DFT results

* monoclinic CaNi₂O₄ [P2/c, no. 13], for T = 600 K: r²SCAN+U lattice thermal conductivity within one 100 nm grain (a) 2.9 W/(m K), lattice thermal conductivity within one 100 nm grain (b) 4.3 W/(m K), lattice thermal conductivity within one 100 nm grain (c) 2.5 W/(m K)
* Cu3VTe2Se2 [Cmm2], at 600 K: DFT-r2SCAN lattice thermal conductivity within one 100 nm grain (a) 1.9 W/(m K), lattice thermal conductivity within one 100 nm grain (b) 1.8 W/(m K), lattice thermal conductivity within one 100 nm grain (c) 1.6 W/(m K)
* rhombohedral Rb₄MgF₆ [R-3c, no. 167], for T = 300 K: DFT-r2SCAN lattice thermal conductivity within one 100 nm grain (a) 0.74 W/(m K), lattice thermal conductivity within one 100 nm grain (b) 0.74 W/(m K), lattice thermal conductivity within one 100 nm grain (c) 1.0 W/(m K)
* monoclinic TlV₃O₈ [P2₁/m, no. 11], for T = 300 K: DFT-r2SCAN lattice thermal conductivity within one 100 nm grain (a) 1.5 W/(m K), lattice thermal conductivity within one 100 nm grain (b) 1.3 W/(m K), lattice thermal conductivity within one 100 nm grain (c) 0.44 W/(m K)
* tetragonal Cu₄TiS₄ [I-42m, no. 121], for T = 600 K: DFT-r2SCAN lattice thermal conductivity within one 100 nm grain (a) 1.3 W/(m K), lattice thermal conductivity within one 100 nm grain (b) 1.3 W/(m K), lattice thermal conductivity within one 100 nm grain (c) 0.98 W/(m K)
* monoclinic Ca₆Se₅ [C2/m, no. 12], for T = 600 K: r²SCAN+rVV10 lattice thermal conductivity within one 100 nm grain (a) 2.5 W/(m K), lattice thermal conductivity within one 100 nm grain (b) 2.4 W/(m K), lattice thermal conductivity within one 100 nm grain (c) 2.5 W/(m K)
* BiRuO4 [C2/c], at 300 K: DFT-r2SCAN lattice thermal conductivity within one 100 nm grain (a) 4.1 W/(m K), lattice thermal conductivity within one 100 nm grain (b) 3.1 W/(m K), lattice thermal conductivity within one 100 nm grain (c) 4.6 W/(m K)
* monoclinic K₂Mg₃Cl₈ [C2/m, no. 12], for T = 300 K: r²SCAN+rVV10 lattice thermal conductivity within one 100 nm grain (a) 1.1 W/(m K), lattice thermal conductivity within one 100 nm grain (b) 1.3 W/(m K), lattice thermal conductivity within one 100 nm grain (c) 1.6 W/(m K)
* tetragonal Zn₂SiTe₄ [I-42m, no. 121], for T = 300 K: r²SCAN+rVV10 lattice thermal conductivity within one 100 nm grain (a) 2.4 W/(m K), lattice thermal conductivity within one 100 nm grain (b) 2.4 W/(m K), lattice thermal conductivity within one 100 nm grain (c) 3.6 W/(m K)
* tetragonal GaCrMoO₆ [P4₂nm, no. 102], for T = 300 K: r²SCAN+U lattice thermal conductivity within one 100 nm grain (a) 6.2 W/(m K), lattice thermal conductivity within one 100 nm grain (b) 6.2 W/(m K), lattice thermal conductivity within one 100 nm grain (c) 5.0 W/(m K)
* tetragonal NbO(PO₄) [P4/n, no. 85], for T = 300 K: DFT-r2SCAN lattice thermal conductivity within one 100 nm grain (a) 7.9 W/(m K), lattice thermal conductivity within one 100 nm grain (b) 7.9 W/(m K), lattice thermal conductivity within one 100 nm grain (c) 4.7 W/(m K)
* monoclinic HfPN₃ [C2/c, no. 15], for T = 300 K: DFT-r2SCAN lattice thermal conductivity within one 100 nm grain (a) 3.8 W/(m K), lattice thermal conductivity within one 100 nm grain (b) 3.5 W/(m K), lattice thermal conductivity within one 100 nm grain (c) 8.1 W/(m K)
* hexagonal BaGeTeO₆ [P-6c2, no. 188], for T = 300 K: DFT-r2SCAN lattice thermal conductivity within one 100 nm grain (a) 7.6 W/(m K), lattice thermal conductivity within one 100 nm grain (b) 7.6 W/(m K), lattice thermal conductivity within one 100 nm grain (c) 3.4 W/(m K)
* Ruddlesden–Popper BaLa₂In₂O₇, for T = 300 K: DFT-r2SCAN lattice thermal conductivity within one 100 nm grain (a) 2.0 W/(m K), lattice thermal conductivity within one 100 nm grain (b) 2.0 W/(m K), lattice thermal conductivity within one 100 nm grain (c) 1.6 W/(m K)
* orthorhombic BiAlO₃ [Pcca, no. 54], for T = 600 K: DFT-r2SCAN lattice thermal conductivity within one 100 nm grain (a) 2.9 W/(m K), lattice thermal conductivity within one 100 nm grain (b) 2.1 W/(m K), lattice thermal conductivity within one 100 nm grain (c) 1.3 W/(m K)
* tetragonal Ba₃Fe₂O₆ [I4/mmm, no. 139], for T = 600 K: r²SCAN+U lattice thermal conductivity within one 100 nm grain (a) 2.6 W/(m K), lattice thermal conductivity within one 100 nm grain (b) 2.6 W/(m K), lattice thermal conductivity within one 100 nm grain (c) 1.5 W/(m K)
* BaSb2S4 [P21/c], at 300 K: r²SCAN+rVV10 lattice thermal conductivity within one 100 nm grain (a) 0.70 W/(m K), lattice thermal conductivity within one 100 nm grain (b) 0.58 W/(m K), lattice thermal conductivity within one 100 nm grain (c) 0.49 W/(m K)
* tetragonal CuAlCl₄ [P-42c, no. 112], for T = 300 K: DFT-r2SCAN lattice thermal conductivity within one 100 nm grain (a) 0.43 W/(m K), lattice thermal conductivity within one 100 nm grain (b) 0.43 W/(m K), lattice thermal conductivity within one 100 nm grain (c) 0.63 W/(m K)
* Cu2ZnGeSe2S2 [Fmm2], at 600 K: DFT-r2SCAN lattice thermal conductivity within one 100 nm grain (a) 1.8 W/(m K), lattice thermal conductivity within one 100 nm grain (b) 1.9 W/(m K), lattice thermal conductivity within one 100 nm grain (c) 1.4 W/(m K)
* Ba3CeZrS6 [R-3c], at 600 K: r²SCAN+rVV10 lattice thermal conductivity within one 100 nm grain (a) 0.72 W/(m K), lattice thermal conductivity within one 100 nm grain (b) 0.72 W/(m K), lattice thermal conductivity within one 100 nm grain (c) 1.1 W/(m K)
* TiTa3O6 [R-3], at 600 K: r²SCAN+U lattice thermal conductivity within one 100 nm grain (a) 2.8 W/(m K), lattice thermal conductivity within one 100 nm grain (b) 2.8 W/(m K), lattice thermal conductivity within one 100 nm grain (c) 3.6 W/(m K)
* tetragonal Ba₂CuHgO₄ [P4/mmm, no. 123], for T = 300 K: DFT-r2SCAN lattice thermal conductivity within one 100 nm grain (a) 3.0 W/(m K), lattice thermal conductivity within one 100 nm grain (b) 3.0 W/(m K), lattice thermal conductivity within one 100 nm grain (c) 1.5 W/(m K)
* orthorhombic Ho₂HfS₅ [Pnma, no. 62], for T = 600 K: DFT-r2SCAN lattice thermal conductivity within one 100 nm grain (a) 1.1 W/(m K), lattice thermal conductivity within one 100 nm grain (b) 1.4 W/(m K), lattice thermal conductivity within one 100 nm grain (c) 1.4 W/(m K)
* layered double perovskite La₂CuSnO₆, for T = 300 K: DFT-r2SCAN lattice thermal conductivity within one 100 nm grain (a) 2.3 W/(m K), lattice thermal conductivity within one 100 nm grain (b) 2.6 W/(m K), lattice thermal conductivity within one 100 nm grain (c) 1.5 W/(m K)
* orthorhombic CaGaO(BO₃) [Ccc2, no. 37], for T = 300 K: DFT-r2SCAN lattice thermal conductivity within one 100 nm grain (a) 2.3 W/(m K), lattice thermal conductivity within one 100 nm grain (b) 2.1 W/(m K), lattice thermal conductivity within one 100 nm grain (c) 3.2 W/(m K)
* orthorhombic La₃FeO₆ [Cmc2₁, no. 36], for T = 600 K: r²SCAN+U lattice thermal conductivity within one 100 nm grain (a) 1.4 W/(m K), lattice thermal conductivity within one 100 nm grain (b) 1.3 W/(m K), lattice thermal conductivity within one 100 nm grain (c) 1.8 W/(m K)
* triclinic LuWO₄Cl [P-1, no. 2], for T = 300 K: DFT-r2SCAN lattice thermal conductivity within one 100 nm grain (a) 1.9 W/(m K), lattice thermal conductivity within one 100 nm grain (b) 2.2 W/(m K), lattice thermal conductivity within one 100 nm grain (c) 2.0 W/(m K)
* monoclinic MgV₂O₆ [C2/m, no. 12], for T = 300 K: DFT-r2SCAN lattice thermal conductivity within one 100 nm grain (a) 2.3 W/(m K), lattice thermal conductivity within one 100 nm grain (b) 4.5 W/(m K), lattice thermal conductivity within one 100 nm grain (c) 2.9 W/(m K)
* monoclinic Y₂Ag₂Se₃S [Cm, no. 8], for T = 300 K: DFT-r2SCAN lattice thermal conductivity within one 100 nm grain (a) 1.1 W/(m K), lattice thermal conductivity within one 100 nm grain (b) 1.1 W/(m K), lattice thermal conductivity within one 100 nm grain (c) 0.97 W/(m K)
* rhombohedral Ca₆N₂Se₃ [R-3c, no. 167], for T = 600 K: DFT-r2SCAN lattice thermal conductivity within one 100 nm grain (a) 1.1 W/(m K), lattice thermal conductivity within one 100 nm grain (b) 1.1 W/(m K), lattice thermal conductivity within one 100 nm grain (c) 1.8 W/(m K)
* orthorhombic Sr₃As₄ [Fdd2, no. 43], for T = 300 K: r²SCAN+rVV10 lattice thermal conductivity within one 100 nm grain (a) 1.4 W/(m K), lattice thermal conductivity within one 100 nm grain (b) 1.2 W/(m K), lattice thermal conductivity within one 100 nm grain (c) 1.3 W/(m K)
* Na2Cd3Br8 [C2/m], at 300 K: r²SCAN+rVV10 lattice thermal conductivity within one 100 nm grain (a) 0.40 W/(m K), lattice thermal conductivity within one 100 nm grain (b) 0.59 W/(m K), lattice thermal conductivity within one 100 nm grain (c) 0.63 W/(m K)